## NaCuSi (P6_3/mmc)
DFT-PBE results
remark: doubtful: it includes the strain energy of another functional's geometry
enthalpy of formation: 0.17 eV atom⁻¹

## TaVN (P3m1)
DFT (r2SCAN) results
enthalpy of formation: -0.94 eV atom⁻¹

## Ti2CuAg (P4/mmm)
DFT-PBEsol results
enthalpy of formation: -0.01 eV atom⁻¹

## TaWMo2 (Fm-3m)
DFT (r2SCAN) results
enthalpy of formation: -0.14 eV atom⁻¹

## SnSiO4 (I-4)
DFT (LDA) results
enthalpy of formation: -2.28 eV atom⁻¹

## Pb2CdS2Se (P-3m1)
SCAN results
remark: doubtful: it includes the strain energy of another functional's geometry
enthalpy of formation: -0.60 eV atom⁻¹

## AlGaP2 (R3m)
DFT-PBEsol results
enthalpy of formation: -0.49 eV atom⁻¹

## LuYO3 (P3m1)
DFT-PBEsol results
enthalpy of formation: -3.61 eV atom⁻¹

## LiYS2 (R-3m)
PET-OMAD-S (machine-learned potential) results
enthalpy of formation: -1.92 eV atom⁻¹

## Ta2WRu (P4/mmm)
DFT (r2SCAN) results
enthalpy of formation: -0.32 eV atom⁻¹

## rutile-type iridium oxide
vdW-DF-C09 results
enthalpy of formation: -1.04 eV atom⁻¹
experiment: formation enthalpy -58 kcal/mol (298 K)

## LaIrSi3 (I4mm)
PET-MAD-S 1.6 (machine-learned potential) results
enthalpy of formation: -0.90 eV atom⁻¹